{"compound": "amorphous InGaZnO4 (cooled at 270 K/ps)", "system": "Zn atom (bonded to 4 O; 3.72 Å from the defect) at an O vacancy holding one H (charge -1; as H on metal; the missing O was bonded to 2 In and 1 Ga; nearest metals Zn at 1.7 Å, In at 2.0 Å, In at 2.5 Å, Zn at 3.0 Å and Ga at 3.5 Å)", "method": "r²SCAN", "remark": "such values missed their lab check; a learned potential made the glass; it may ionize in a larger cell; metals trap two of the electrons, and in HSE06 such forms are almost never as stable as charge +1", "electric quadrupole interaction constant C_Q(⁶⁷Zn) [MHz]": -19.4, "quadrupole asymmetry parameter η": 0.83}